Calculated properties

When trigonal Ag3Zn2Ga4 (space group P3m1, #156) is calculated with r²SCAN, the perceptual lightness L* is 93, the CIE a* is 0.00, the colour coordinate b* is 0.00 and the metric chroma C*_ab is 0.00.

We ran r²SCAN on Sr2Pd6As3 (space group P-62m) and found that its electron occupation of the 4d subshell per palladium atom is 9.4, its mean energy of the filled palladium 4d states measured from the Fermi level is -2.98 eV, its electron occupation of the 4s subshell per arsenic atom is 1.7, its mean energy of the filled arsenic 4s states measured from the Fermi level is -11.65 eV, its electron occupation of the 4p subshell per arsenic atom is 3.8 and its mean energy of the filled arsenic 4p states measured from the Fermi level is -3.79 eV.

When tetragonal Ba2Au7Sb (space group P-4m2, #115) is calculated with r²SCAN, the Fermi-level DOS including spin-orbit effects is 0.31 per eV per atom.

We ran r²SCAN on tetragonal YIr2In7 (space group I4/mmm, #139) and found that its perceptual lightness L* is 80, its CIE a* is -4, its colour coordinate b* is 9 and its metric chroma C*_ab is 10.